Calculated properties

| Formula | Symmetry | System | Functional | Largest local magnetic moment (spin contribution) [μB] |
|---|---|---|---|---|
| VCaRbI2Cl4 | C2 | ferromagnetic configuration | DFT-LDA | 1.789 |